DFT results

* Ta₃C₂S₂ [R3̄m]: vdW-DF3-opt2 density 10.54 g/cm³, states at Fermi level 0.48 per eV per atom